Within rev-vdW-DF2//r2SCAN+rVV10, the etch step *NH + HF(g) → F (on 1 Ga) + *NH-H (HF splitting its H-F bond) on F/H-terminated GaN(10-10) (one F per surface Ga, one H per surface N) (0.99 nm² supercell) (remark: not checked against measurements) is found to have an adsorption energy before reaction (negative if bound) of -0.51 eV and a reaction energy (from the separated reactants to the product) of 0.89 eV.